aqueous-phase Si–O bond scission in the SiO2 cluster model Si(OH)3-OSi(OH)3 by HF in the presence of HCl, associative mechanism, 3 additional explicit waters, preformed etchant complex at 1 mol/L by ωB97M-V/SMD//B3LYP-D4 (remark: this method missed its lab check) => ΔGRC relative to isolated reactants (T = 25 °C) 8.7 kJ mol⁻¹, Gibbs energy of activation for TS1 measured from the separated reactants (Si-F formation and H transfer, 25 °C) 48.8 kJ mol⁻¹, Gibbs free energy of the first intermediate (adduct) relative to the separated reactants at 25 °C 25.9 kJ mol⁻¹, free energy of intermediate 2 (an adduct) with respect to the isolated reactants at 25 °C 18.0 kJ mol⁻¹, Gibbs energy ΔG of the Si–O bond-breaking transition state TS3 at 25 °C referenced to infinitely separated reactants 23.3 kJ mol⁻¹, ΔG of the product complex vs. separated reactants (25 °C) 0.9 kJ mol⁻¹
F⁻-promoted Si–O bond hydrolysis of the SiO2 cluster model Si(OH)2F-OSi(OH)3 in water, plus 3 explicit H2O, etchant conc. 1 M, proceeding associatively by LC-ωPBE-D3(BJ)/SMD//B3LYP-D4 (remark: this method missed its lab check) => ΔGRC relative to isolated reactants (T = 25 °C) -8.8 kJ mol⁻¹, Gibbs free energy of the first intermediate (adduct) relative to the separated reactants at 25 °C 20.2 kJ mol⁻¹, G(TS2) − G(separated reactants) for H transfer at 25 °C 29.8 kJ mol⁻¹, free energy of intermediate 2 (an adduct) with respect to the isolated reactants at 25 °C 26.5 kJ mol⁻¹, ΔG(isolated reactants → TS3) at 25 °C with Si-O bond breaking and H transfer in TS3 50.7 kJ mol⁻¹, ΔG of the product complex vs. separated reactants (25 °C) 11.4 kJ mol⁻¹
Si-N bond breaking by F⁻(aq) in SiCN modeled as a Si(NH2)3-NHSi(CH3)3 cluster, plus 3 explicit H2O, etchant conc. 1 M, proceeding associatively by ωB97M-V/SMD//B3LYP-D4 (remark: this method missed its lab check) => ΔGRC relative to isolated reactants (T = 25 °C) 27.5 kJ mol⁻¹, G(TS1) − G(separated reactants) for Si–F formation at 25 °C 73.1 kJ mol⁻¹, Gibbs free energy of the first intermediate (adduct) relative to the separated reactants at 25 °C 53.7 kJ mol⁻¹, G(TS2) − G(separated reactants) for H transfer at 25 °C 80.6 kJ mol⁻¹, free energy of intermediate 2 (an adduct) with respect to the isolated reactants at 25 °C 68.9 kJ mol⁻¹, Gibbs energy ΔG of the Si–N bond-breaking transition state TS3 at 25 °C referenced to infinitely separated reactants 80.6 kJ mol⁻¹
Si-O bond breaking by H2O, with assistance from H3PO4, in the water-solvated SiF3-OSiH3 cluster model of SiO2, plus 3 explicit H2O, etchant conc. 1 M, proceeding associatively by ωB97M-V/C-PCM//B3LYP-D4 (remark: this method missed its lab check) => ΔGRC relative to isolated reactants (T = 25 °C) 22.3 kJ mol⁻¹, G(TS1) − G(separated reactants) for Si–O formation at 25 °C 42.9 kJ mol⁻¹, Gibbs free energy of the first intermediate (adduct) relative to the separated reactants at 25 °C 24.5 kJ mol⁻¹, free energy of intermediate 2 (an adduct) with respect to the isolated reactants at 25 °C 37.7 kJ mol⁻¹, relative free energy ΔG of the adduct INT3 at 25 °C with the separated reactants as reference 33.1 kJ mol⁻¹, ΔG_TS4 relative to the sum of the isolated reactants (Si-O scission, T = 25 °C) 52.2 kJ mol⁻¹
Si–H bond scission by HF2⁻(aq) in the SiGe model cluster Si(GeH3)3–H, plus 3 explicit H2O, etchant conc. 1 M, proceeding associatively by ωB97M-V/SMD//B3LYP-D4 (remark: this method missed its lab check) => ΔGRC relative to isolated reactants (T = 25 °C) 28.4 kJ mol⁻¹, ΔG_TS1 vs. isolated reactants (Si–F bond making plus 2 H transfers, T = 25 °C) 71.0 kJ mol⁻¹, Gibbs energy of the addition intermediate at 25 °C measured from the isolated reactants 59.7 kJ mol⁻¹, G_rel of the second TS (Si–H bond rupture with H transfer, 25 °C, zero at the isolated reactants) 89.8 kJ mol⁻¹, ΔG of the product complex vs. separated reactants (25 °C) -37.4 kJ mol⁻¹
aqueous cleavage of the Si-O bond of Si(OH)3-OAl(OH)3⁻ (a cluster model of a silicate of Al) by HF, plus 3 explicit H2O, etchant conc. 1 M, proceeding associatively by r2SCAN-D4/SMD//B3LYP-D4 (remark: this method missed its lab check; includes the metal's uptake of water; the metal may hold too few waters; forms with a further bridge, which can be much lower, were left out) => ΔGRC relative to isolated reactants (T = 25 °C) -14.0 kJ mol⁻¹, G(TS1) − G(separated reactants) for Si–F formation at 25 °C 35.5 kJ mol⁻¹, Gibbs free energy of the first intermediate (adduct) relative to the separated reactants at 25 °C 29.9 kJ mol⁻¹, Gibbs free energy of TS2 (2 H transfers) relative to the separated reactants at 25 °C 41.1 kJ mol⁻¹, free energy of intermediate 2 (an adduct) with respect to the isolated reactants at 25 °C 12.7 kJ mol⁻¹, Gibbs energy ΔG of the Si–O bond-breaking transition state TS3 at 25 °C referenced to infinitely separated reactants 18.0 kJ mol⁻¹
the aqueous cleavage of the Si-N bond of SiH(NH2)2-NHSiH3 (a cluster model of hydrogen-rich nitride or polysilazane) by HF2⁻, 3 further explicit waters, etchant at 1 mol/L, associative path by PBE0-D3(BJ)/SMD//B3LYP-D4 (remark: this method missed its lab check) => ΔGRC relative to isolated reactants (T = 25 °C) 18.9 kJ mol⁻¹, G(TS1) − G(separated reactants) for Si–F formation at 25 °C 36.4 kJ mol⁻¹, Gibbs free energy of the first intermediate (adduct) relative to the separated reactants at 25 °C -32.4 kJ mol⁻¹, Gibbs energy of the Si–F bond-forming transition state (TS2) at 25 °C measured from the reactants at infinite separation 37.3 kJ mol⁻¹, free energy of intermediate 2 (an adduct) with respect to the isolated reactants at 25 °C 10.2 kJ mol⁻¹, ΔG(separated reactants → H-transfer TS3) at 25 °C 22.5 kJ mol⁻¹
Ta–O bond cleavage in TaO(OH)2-OTaO(OH)2 (a cluster model of Ta2O5) by HF2⁻ in aqueous solution, microsolvated by 3 extra waters, 1 mol/L etchant, metal binds the entering ligand first by ωB97M-V/C-PCM//B3LYP-D4 (remark: this method missed its lab check; includes the metal's uptake of water; the metal may hold too few waters; forms with a further bridge, which can be much lower, were left out) => ΔGRC relative to isolated reactants (T = 25 °C) -78.8 kJ mol⁻¹, Gibbs energy of activation for TS1 measured from the separated reactants (Ta-F formation and H transfer, 25 °C) -48.8 kJ mol⁻¹, free energy of intermediate 1 (bond not yet cleaved, new ligand other than water bound to the metal) at 25 °C with respect to the separated reactants -140.8 kJ mol⁻¹, Gibbs free energy of TS2 (Ta–F bond formation with H transfer) relative to the separated reactants at 25 °C -130.2 kJ mol⁻¹, Gibbs free energy of the second intermediate (bond intact, new non-water ligand on the metal) relative to the separated reactants at 25 °C -216.1 kJ mol⁻¹, Gibbs free energy of TS3 (2 H transfers) relative to the separated reactants at 25 °C -147.2 kJ mol⁻¹
Ge-Ge bond cleavage by HF in the germanium cluster model GeF3-GeH3 in water, plus 3 explicit H2O, etchant conc. 1 M, proceeding associatively by PBE0-D3(BJ)/SMD//B3LYP-D4 (remark: this method missed its lab check) => ΔGRC relative to isolated reactants (T = 25 °C) 32.6 kJ mol⁻¹, Gibbs energy of the addition intermediate at 25 °C measured from the isolated reactants 19.0 kJ mol⁻¹, Gibbs energy of the second transition state relative to the separated reactants (Ge-O forms, Ge-Ge breaks and H transfer, 25 °C) 185.2 kJ/mol, ΔG of the product complex vs. separated reactants (25 °C) 33.2 kJ mol⁻¹
aqueous cleavage of the Ti-N bond of Ti(OOH)(OH)2-NHTi(OH)3 (a cluster model of titanium nitride in peroxide) by HF with H3O⁺, with 3 extra waters treated explicitly, 1 mol L⁻¹ preassembled etchant, metal first coordinates the incoming group by PBE0-D3(BJ)/SMD//B3LYP-D4 (remark: this method missed its lab check; includes the metal's uptake of water; the metal may hold too few waters; forms with a further bridge, which can be much lower, were left out) => ΔGRC relative to isolated reactants (T = 25 °C) -17.8 kJ mol⁻¹, Gibbs energy of activation for TS1 measured from the separated reactants (Ti-F formation and H transfer, 25 °C) 5.4 kJ mol⁻¹, Gibbs energy with respect to the infinitely separated reactants of the intermediate with the bond intact and a new group other than water coordinated to the metal at 25 °C -49.3 kJ mol⁻¹, ΔG of the product complex vs. separated reactants (25 °C) -90.1 kJ mol⁻¹
aqueous oxidation of the Si-Si bond of SiH2(OH)-SiH2CH3 (a cluster model of carbon-doped silicon) by HO2⁻, microsolvated by 3 additional H2O, c(etchant) = 1 mol/L, oxidation in multiple steps by ωB97M-V/SMD//B3LYP-D4 (remark: this method missed its lab check) => ΔGRC relative to isolated reactants (T = 25 °C) -7.7 kJ mol⁻¹, G(TS1) − G(separated reactants) for Si–O formation at 25 °C 21.4 kJ mol⁻¹, Gibbs energy of the addition intermediate at 25 °C measured from the isolated reactants 1.8 kJ mol⁻¹, ΔG‡ of TS2 for Si–O formation with Si–Si cleavage, O–O cleavage and H transfer at 25 °C, measured from the separated reactants 28.0 kJ mol⁻¹, ΔG of the product complex vs. separated reactants (25 °C) -560.2 kJ mol⁻¹
the aqueous cleavage of the In-N bond of In(OH)2(H2O)-NHIn(OH)2(H2O) (a cluster model of InN) by HF2⁻, 3 further explicit waters, etchant at 1 mol/L, a path on which the metal first binds the new group by ωB97M-V/C-PCM//B3LYP-D4 (remark: this method missed its lab check; includes the metal's uptake of water; the metal may hold too few waters; forms with a further bridge, which can be much lower, were left out) => ΔGRC relative to isolated reactants (T = 25 °C) -49.9 kJ mol⁻¹, G(TS1) − G(separated reactants) for In–F formation at 25 °C -38.9 kJ mol⁻¹, free energy of intermediate 1 (bond not yet cleaved, new ligand other than water bound to the metal) at 25 °C with respect to the separated reactants -72.2 kJ mol⁻¹, Gibbs energy of the In–F bond-forming transition state (TS2) at 25 °C measured from the reactants at infinite separation -20.0 kJ mol⁻¹, Gibbs free energy of the second intermediate (bond intact, new non-water ligand on the metal) relative to the separated reactants at 25 °C -91.3 kJ mol⁻¹, Gibbs energy ΔG of the In–N bond-breaking transition state TS3 at 25 °C referenced to infinitely separated reactants -13.6 kJ mol⁻¹
the aqueous oxidation of the Ge-H bond of GeH(GeH3)2-H (a cluster model of germanium) by H2O2, 2 further explicit waters, etchant at 1 mol/L, one-step oxidation by PBE0-D3(BJ)/SMD//B3LYP-D4 (remark: this method missed its lab check) => ΔGRC relative to isolated reactants (T = 25 °C) 24.7 kJ mol⁻¹, Gibbs free energy of activation relative to the separated reactants at 25 °C (Ge–O and H–O forming, Ge–H and O–O breaking, 3 H transferred) 123.3 kJ mol⁻¹, ΔG of the product complex vs. separated reactants (25 °C) -337.4 kJ mol⁻¹
Ge–Si bond cleavage in GeH3-SiH3 (a cluster model of SiGe) by OH⁻ in aqueous solution, direct reaction in 1 M etchant without forming an adduct, 3 extra explicit solvent waters by DLPNO-CCSD(T)/CBS//B3LYP-D4 plus ωB97M-V/SMD solvation (remark: this method missed its lab check) => ΔGRC relative to isolated reactants (T = 25 °C) 32.0 kJ mol⁻¹, relative Gibbs free energy of TS1 (Ge-O bond making, Ge-Si bond breaking, 25 °C, separated reactants = 0) 123.3 kJ mol⁻¹, relative Gibbs energy ΔG of the intermediate (bond cleaved, incoming group bound to the central atom, 25 °C, separated reactants as zero) 105.2 kJ mol⁻¹, G(TS2) − G(separated reactants) for H transfer at 25 °C 114.6 kJ mol⁻¹, ΔG of the product complex vs. separated reactants (25 °C) 20.0 kJ mol⁻¹
Si–N bond cleavage by aqueous OH⁻ in the silicon nitride cluster model Si(NHSiH3)(NH2)2-NHSiH3, plus 3 explicit H2O, etchant conc. 1 M, proceeding associatively by ωB97M-V/C-PCM//B3LYP-D4 (remark: this method missed its lab check) => ΔGRC relative to isolated reactants (T = 25 °C) 35.2 kJ mol⁻¹, G(TS1) − G(separated reactants) for Si–O formation at 25 °C 61.1 kJ mol⁻¹, Gibbs free energy of the first intermediate (adduct) relative to the separated reactants at 25 °C 35.8 kJ mol⁻¹, G(TS2) − G(separated reactants) for H transfer at 25 °C 66.4 kJ mol⁻¹, free energy of intermediate 2 (an adduct) with respect to the isolated reactants at 25 °C 55.4 kJ mol⁻¹, ΔG of the product complex vs. separated reactants (25 °C) -4.7 kJ mol⁻¹
aqueous cleavage of the Si-O bond of Si(OH)-O at a corner of the cage Si4O6, whose other corners bear H (a cluster model of SiO2) by F⁻, plus 3 explicit H2O, etchant conc. 1 M, proceeding associatively by ωB97M-V/SMD//B3LYP-D4 (remark: this method missed its lab check) => ΔGRC relative to isolated reactants (T = 25 °C) 12.9 kJ mol⁻¹, G(TS1) − G(separated reactants) for Si–F formation at 25 °C 31.3 kJ mol⁻¹, Gibbs energy of the addition intermediate at 25 °C measured from the isolated reactants -1.6 kJ mol⁻¹, ΔG(isolated reactants → transition state 2) for cleavage of the Si–O bond at 25 °C 4.1 kJ mol⁻¹, ΔG of the product complex vs. separated reactants (25 °C) -56.4 kJ mol⁻¹